Simulation summary

transition-state theory on rev-vdW-DF2//r²SCAN+rVV10 (no better than guessing on published processes) predicts that the initial uptake of HfCl4 with no inhibitor on W(110), with half a layer of O in threefold hollows (2×1) versus amorphous SiO2 with 4.1 OH per nm² (partial pressure of the precursor: 10 Pa) (remark: this method missed its lab check on sticking probabilities; first steps on ideal surfaces, not a film's selectivity; one patch of a glass that a learned potential made; the slab has a lower form; this approach missed its lab check on selectivity; uptake on O-covered W may be too high) has a log10 of the uptake rate on O-covered W over that on SiO2 (150 °C) of 0.1 and a log10 of the uptake rate on O-covered W over that on SiO2 (250 °C) of 0.1.